First-principles data

formula	space group	method	density [g/cm³]	cohesive energy [eV/atom]
ilmenite-type CuVO3	R-3	r2SCAN	5.47	5.33